According to DFT-PBEsol, Fe4SbAs (P4mm) has a density of states within about 0.2 eV of the Fermi energy of 0.949 states/eV per atom, a spin polarization P close to the Fermi level of -49.07 % and a maximum local spin moment of 2.482 μ_B.
At the DFT-PBE level, Sn2TiNbO6 (P4/mmm) shows a total magnetic moment per atom of 0.01 Bohr magnetons per atom.
According to revPBE, a 2D sheet of ScInSe2Te (remark: doubtful) has an electron affinity (EA) of 4.62 eV.
At the PBE+D3(BJ) level, Ga2TeSe (P-6m2) (-2.4% biaxial strain in the (0001) plane) shows an out-of-plane strain ε⊥ for the (0001) orientation of 1.619 %.
At the DFT-PBEsol level, KSn2AsBr2 (P-6m2) shows an average volume per atom of 29.9 Å3/atom.
At the HSE06@PBE level, a 2D sheet of Zn2NBr (-2% biaxial strain in its plane) (remark: doubtful) shows a VBM depth below vacuum of 5.04 eV.
At the DFT-PBEsol level, monoclinic NaOH (P21/m) (+2.25% biaxial strain in the (010) plane) shows an out-of-plane strain ε⊥ for the (010) orientation of -0.710 %.
According to r2SCAN+rVV10, Cd3SeTe2 (Imm2) (+1.5% biaxial strain in the (010) plane) has a hole conductivity effective mass (directional harmonic mean) of 0.216 m_0, a ΔE vs. the undeformed cell of 2.827 meV atom⁻¹ and an average in-plane stress (σxx + σyy)/2 (tensile > 0) of 1.046 GPa.
According to B3LYP, CsAgO (I4/mmm) (started as I4/mmm) has a calculated direct band gap of 3.178 eV.
According to SCAN, a 2D sheet of WMoS2Te2 (+3% biaxial strain in its plane) has a VBM depth below vacuum of 5.34 eV.
According to DFT (r2SCAN), TiGe3O8 (C2/m) (+2% biaxial strain in the (010) plane) has a hole conductivity effective mass (directional harmonic mean) of 1.554 m_0, a ΔE vs. the undeformed cell of 8.397 meV atom⁻¹ and an average in-plane stress (σxx + σyy)/2 (tensile > 0) of 7.213 GPa.
At the PET-OMat-S (machine-learned potential) level, ZnCr2Te4 (Fd-3m) shows a G_VRH of 21.84 GPa, an aggregate Young's modulus Y (VRH) of 57.39 GPa, a second-order elastic constant C11 of 78.81 GPa, a second-order elastic constant C12 of 37.74 GPa, a second-order elastic constant C44 of 22.75 GPa and a Hill-averaged Poisson ratio of 0.314.